1. Ag1 Au1 Sc1 (space group I4mm): TM formation energy per atom -0.54 eV atom⁻¹
2. rock-salt MgO: LDA electron effective mass m* 0.35 mₑ